Computed values

Ti6ZnBi [Pm-3], Sb-on-Bi substitution (SbBi), substituted fraction x = 1/4 by PET-OMAD-S (machine-learned potential) -> substitution energy E_sub -1.00 eV
La2CoPdC [P4/mmm], Ag-on-Pd substitution (AgPd), substituted fraction x = 1/6 by r²SCAN -> substitution energy E_sub 0.86 eV
L10 AuCu [P4/mmm], Ga-on-Cu substitution (GaCu), substituted fraction x = 1/16 by PET-OMAD-S (machine-learned potential) (remark: doubtful: it relaxed to a cell whose proportions differ from the given one's by over 8%) -> substitution energy E_sub -0.30 eV
MgBeSi2As4 [I-4], Sb-on-Si substitution (SbSi) (site 2 of 2), substituted fraction x = 1/16 by SCAN+rVV10 (remark: doubtful: it includes the strain energy of another functional's geometry) -> substitution energy E_sub 1.37 eV